With PET-OMAD-S (machine-learned potential), we obtain for PbZnSSe (R3m) a lowest zone-center optical phonon frequency (negative if imaginary) of 43.43 1/cm.

With PET-MAD-S 1.6+D3(BJ) (machine-learned potential), we obtain for InB5N3Sb3 (C2) a lowest zone-center optical phonon frequency (negative if imaginary) of -64.41 1/cm.